First-principles data

Formula; Symmetry; Case; Method; Result
tetragonal Cu5Hg; #123; -; HSE; theoretical E_gap 0.0 eV
monoclinic In4Cs4Po3Te; #8; -; HSE; theoretical E_gap 0.0 eV
Sc2TaNbO8; Pnc2; +1.2% biaxial strain in the (001) plane; r²SCAN; "first-shell Nb bond distance (max.) 2.157 Å; strain perpendicular to the (001) plane -0.979 %"
orthorhombic CdErCsTe3; #63; +0.75% uniaxial strain along [001]; GGA-PBEsol; "average DOS within approximately ±0.4 eV of the Fermi level 0.861 states/eV per atom; near-E_F spin polarization -73.93 %; largest local magnetic moment (spin contribution) 2.620 Bohr magnetons; strain energy per atom 0.315 meV/atom; uniaxial stress σ (positive in tension) 0.346 GPa"